First-principles data

PBEsol+SOC run on MnIr2Ge (Fm-3m) finished: density of states within about 0.2 eV of the Fermi energy = 0.639 states/eV per atom, largest on-site spin moment = 3.576 μ_B, maximum absolute site-resolved orbital moment m_orb = 0.061 μ_B
PBEsol+SOC run on FeCo2Ni (P4/mmm) finished: density of states within about 0.2 eV of the Fermi energy = 0.943 states/eV per atom, largest on-site spin moment = 2.598 μ_B, maximum absolute site-resolved orbital moment m_orb = 0.073 μ_B
DFT-PBEsol run on Co7Ni2Cu (P3m1), uniaxially strained by -3.6% along [0001], zero transverse strain finished: density of states within about 0.2 eV of the Fermi energy = 0.844 states/eV per atom, spin polarization P close to the Fermi level = -60.85 %, largest on-site spin moment = 1.564 μ_B, total energy per atom referenced to zero strain = 19.64 meV per atom, uniaxial normal stress (compression negative) = -17.58 GPa
DFT-r2SCAN run on CuOF (C2/m) finished: density of states within about 0.2 eV of the Fermi energy = 0.247 states/eV per atom, spin polarization P close to the Fermi level = -99.25 %, largest on-site spin moment = 0.419 μ_B
HSE12 run on Zr2AuIn3 (R-3m) finished: density of states within about 0.2 eV of the Fermi energy = 0.341 states/eV per atom
SCAN run on TiAgGa (P63/mmc), +1.5% (0001) biaxial strain finished: density of states within about 0.2 eV of the Fermi energy = 0.837 states/eV per atom
AM05 run on MgLa2N (P63/mmc), constrained to the MgSc2N lattice (remark: doubtful) finished: density of states within about 0.2 eV of the Fermi energy = 0.874 states/eV per atom
WC run on CrVHfN3 (P3m1) finished: density of states within about 0.2 eV of the Fermi energy = 0.452 states/eV per atom, spin polarization P close to the Fermi level = -4.14 %, largest on-site spin moment = 2.015 μ_B